tetragonal AgGaS2 / r2SCAN's bands fitted to HSE06's (with spin-orbit coupling) / electronic band gap used (HSE06 hybrid functional, spin-orbit effects included) 2.24 eV
intermetallic ErCu2Ga2 (space group P4/nmm, No. 129) / DFT-r2SCAN / bulk modulus 108 GPa
GaSiO3 (space group P-31m) / r2SCAN+rVV10 / magnetization M 0.00 Bohr magnetons per atom
Al2SiS (space group I-42d) / DFT-r2SCAN / bulk modulus 72 GPa
terbium sulfide TbS (space group Fm-3m, No. 225) / DFT-r2SCAN / reflectivity difference ΔR between polarisations at λ = 633 nm 0 points / a* − b* -31.8
scandium titanium nitride Sc2TiN3 (space group P-3m1, No. 164), spin-orbit: if heavy / r2SCAN with the coupling to phonons / electronic heat capacity coefficient calculated with r2SCAN, after any correction for spin-orbit interaction 4.16 mJ/(mol K²)
rocksalt ScN (space group Fm-3m, No. 225) / DFT-r2SCAN / density 4.30 g/cc / E_coh 6.58 eV/atom [lab value: density 4.21 g/cm³ (cubic, theoretical density), cohesive energy 6.7 eV per atom (rock-salt)]
barium yttrium niobium oxide Ba2YNbO6 (space group Fm-3m, No. 225) / r2SCANh / magnetization M 0.00 Bohr magnetons per atom
barium indium arsenide Ba3InAs3 (space group Pnma, No. 62) / DFT-HSE06 / calculated smallest direct gap 1.05 eV
ZnIn2SnSb4 (space group I-42m), (102) surface / r2SCAN+rVV10 / surface energy per unit area 0.61 J/m2
cesium potassium selenide CsKSe3 (space group Cmc21, No. 36) / DFT-r2SCAN / high-frequency dielectric constant ε_∞ (r2SCAN) 4.93
AuAsS (space group Pca21, No. 29) / r2SCAN+rVV10 / density 7.70 g/cc / formation energy with respect to competing phases 5 meV atom⁻¹ / E_coh 3.42 eV/atom
Fe5Ni2 (space group R-3m) / DFT-r2SCAN / site magnetic moment (max.) 3.01 μB / magnetization 2.26 T / unsigned degree of spin polarisation at E_F 63 % / energy change from FM to the most stable non-FM ordering 129 meV per magnetic atom
silver bromide AgBr2 (space group P-1, No. 2) / r2SCAN+rVV10 / bulk modulus 20 GPa
intermetallic LaHg2Bi (space group P4/mmm, No. 123) / Meep, on r2SCAN / 248 nm extinction ratio as a wire-grid polarizer 20.0 dB / transmission of the wire grid at 248 nm 44 %
sillenite Bi12GaO20 / DFT-r2SCAN / shear elastic modulus 29 GPa / E-modulus 74 GPa